DFT results

Crystal & Space group & observed & Theory & Remark & Result \\
\hline
MgHfRh4Zn2 & P4/mmm, No. 123 & - & PET-MAD-S 1.6 (machine-learned potential) & - & elastic constant C44 89.20 GPa; Poisson's ratio (Hill average) 0.281; longitudinal speed of sound in a polycrystal 5.168 km/s; transverse speed of sound in a polycrystal 2.854 km/s; elastic Debye temperature 388.4 K \\
NiCu3Al3 & R3m & - & PET-OMat-S (machine-learned potential) & - & elastic constant C44 40.11 GPa; Poisson's ratio (Hill average) 0.342; longitudinal speed of sound in a polycrystal 5.414 km/s; transverse speed of sound in a polycrystal 2.650 km/s; elastic Debye temperature 376.5 K \\
TiWN & P4/nmm, No. 129 & - & SevenNet-l3i5 (machine-learned potential) & - & elastic constant C44 122.0 GPa; Poisson's ratio (Hill average) 0.313; longitudinal speed of sound in a polycrystal 6.455 km/s; transverse speed of sound in a polycrystal 3.367 km/s; elastic Debye temperature 492.8 K \\
Mg2SSe & P3m1, No. 156 & - & SevenNet-l3i5 (machine-learned potential) & - & elastic constant C44 15.79 GPa; Poisson's ratio (Hill average) 0.341; longitudinal speed of sound in a polycrystal 5.257 km/s; transverse speed of sound in a polycrystal 2.583 km/s; elastic Debye temperature 295.3 K \\
manganese monosilicide & Pm-3m, No. 221 & MnSi (B20, P213): Debye temperature 660 K (from elastic constants) & LDA & - & elastic constant C44 142.2 GPa; Poisson's ratio (Hill average) 0.295; longitudinal speed of sound in a polycrystal 7.886 km/s; transverse speed of sound in a polycrystal 4.255 km/s; elastic Debye temperature 647.7 K \\
Ba2YTaO6 & P4/mmm & - & MACE-MPA-0 (machine-learned potential) & - & elastic constant C44 54.55 GPa; Poisson's ratio (Hill average) 0.266; longitudinal speed of sound in a polycrystal 5.716 km/s; transverse speed of sound in a polycrystal 3.227 km/s; elastic Debye temperature 426.0 K \\
Hf3PdCu2Zn3 & P-62m, No. 189 & - & MACE-MPA-0 (machine-learned potential) & - & elastic constant C44 53.23 GPa; Poisson's ratio (Hill average) 0.367; longitudinal speed of sound in a polycrystal 3.850 km/s; transverse speed of sound in a polycrystal 1.767 km/s; elastic Debye temperature 233.1 K \\
La3PdGa5 & P-62m, No. 189 & - & PET-OMat-S (machine-learned potential) & - & elastic constant C44 49.68 GPa; Poisson's ratio (Hill average) 0.291; longitudinal speed of sound in a polycrystal 3.809 km/s; transverse speed of sound in a polycrystal 2.069 km/s; elastic Debye temperature 241.9 K \\
PtCo8 & I4/mmm & - & PET-OMat-S (machine-learned potential) & - & elastic constant C44 134.3 GPa; Poisson's ratio (Hill average) 0.268; longitudinal speed of sound in a polycrystal 5.231 km/s; transverse speed of sound in a polycrystal 2.947 km/s; elastic Debye temperature 432.8 K \\
Ga7P2As2Sb3 & R3m & - & MACE-MPA-0 (machine-learned potential) & - & elastic constant C44 26.08 GPa; Poisson's ratio (Hill average) 0.281; Vickers hardness (empirical estimate) 4.278 GPa; longitudinal speed of sound in a polycrystal 4.326 km/s; transverse speed of sound in a polycrystal 2.386 km/s; elastic Debye temperature 269.4 K \\
Rb2GeBr2I2 & I4/mmm, No. 139 & - & WC & - & elastic constant C44 -0.87 GPa \\
MnLi2SiTe4 & I-42m, No. 121 & - & PBEsol & - & elastic constant C44 7.89 GPa; largest spin moment on one atom 4.040 μB; Poisson's ratio (Hill average) 0.362; longitudinal speed of sound in a polycrystal 3.151 km/s; transverse speed of sound in a polycrystal 1.463 km/s; elastic Debye temperature 160.0 K \\
OsPt4Ni3 & I4/mmm & - & MACE-MPA-0 (machine-learned potential) & - & elastic constant C44 121.0 GPa; Poisson's ratio (Hill average) 0.326; longitudinal speed of sound in a polycrystal 4.682 km/s; transverse speed of sound in a polycrystal 2.379 km/s; elastic Debye temperature 331.1 K \\
KLaFeCl6 & P312, No. 149 & - & SevenNet-l3i5 (machine-learned potential) & - & elastic constant C44 5.64 GPa; Poisson's ratio (Hill average) 0.353; longitudinal speed of sound in a polycrystal 2.817 km/s; transverse speed of sound in a polycrystal 1.341 km/s; elastic Debye temperature 142.3 K \\
Ti7Rh6 & R-3m, No. 166 & - & MACE-MPA-0 (machine-learned potential) & - & elastic constant C44 34.68 GPa; Poisson's ratio (Hill average) 0.356; longitudinal speed of sound in a polycrystal 5.594 km/s; transverse speed of sound in a polycrystal 2.644 km/s; elastic Debye temperature 354.2 K \\
Sc6Sn2N & P-3m1, No. 164 & - & SevenNet-0 (machine-learned potential) & - & elastic constant C44 13.02 GPa; Poisson's ratio (Hill average) 0.399; longitudinal speed of sound in a polycrystal 4.669 km/s; transverse speed of sound in a polycrystal 1.912 km/s; elastic Debye temperature 237.3 K \\
NiSn4 & P3121, No. 152 & - & PET-OMat-S (machine-learned potential) & - & elastic constant C44 23.98 GPa; Poisson's ratio (Hill average) 0.336; longitudinal speed of sound in a polycrystal 3.376 km/s; transverse speed of sound in a polycrystal 1.677 km/s; elastic Debye temperature 195.4 K \\
KZnBi & P4/nmm, No. 129 & - & optB88-vdW & - & elastic constant C44 7.35 GPa; Poisson's ratio (Hill average) 0.306; longitudinal speed of sound in a polycrystal 2.521 km/s; transverse speed of sound in a polycrystal 1.333 km/s; elastic Debye temperature 140.1 K \\
HfAu8 & I4/mmm & - & MACE-MPA-0 (machine-learned potential) & - & elastic constant C44 31.20 GPa; Poisson's ratio (Hill average) 0.421; longitudinal speed of sound in a polycrystal 3.015 km/s; transverse speed of sound in a polycrystal 1.115 km/s; elastic Debye temperature 143.1 K \\
lead(IV) sulfide & P42/nmc, No. 137 & - & r²SCAN+D3(BJ) & doubtful: it relaxed to a cell whose proportions differ from the given one's by over 8% & elastic constant C44 11.79 GPa; Poisson's ratio (Hill average) 0.336 \\
BaSrAg2Sb2 & P-3m1 & - & PET-MAD-S 1.6 (machine-learned potential) & - & elastic constant C44 23.69 GPa; Poisson's ratio (Hill average) 0.236; longitudinal speed of sound in a polycrystal 3.501 km/s; transverse speed of sound in a polycrystal 2.057 km/s; elastic Debye temperature 218.2 K \\
Pb7S3SeTe3 & R3m, No. 160 & - & SevenNet-0 (machine-learned potential) & - & elastic constant C44 32.49 GPa; Poisson's ratio (Hill average) 0.299; longitudinal speed of sound in a polycrystal 2.956 km/s; transverse speed of sound in a polycrystal 1.582 km/s; elastic Debye temperature 167.6 K \\
SmOBr & R-3m & - & SevenNet-l3i5 (machine-learned potential) & - & elastic constant C44 1.54 GPa; Poisson's ratio (Hill average) 0.306 \\
CaMgPd2Si2 & P-3m1 & - & PET-OMAD-S (machine-learned potential) & - & elastic constant C44 34.88 GPa; Poisson's ratio (Hill average) 0.270; longitudinal speed of sound in a polycrystal 5.356 km/s; transverse speed of sound in a polycrystal 3.005 km/s; elastic Debye temperature 381.4 K \\